First-principles data

Crystal; Symmetry; Theory; Result
orthorhombic Ba₃GeO; Pnma, no. 62; r²SCAN+rVV10; "density 5.45 g/cm³; energy above competing phases -34 meV/atom; cohesive energy 4.28 eV/atom"
triclinic HgGa₂SeS₃(1 1 2) surface; P1, no. 1; r²SCAN+rVV10; "semilocal ionisation energy 6.63 eV; semilocal electron affinity 4.71 eV"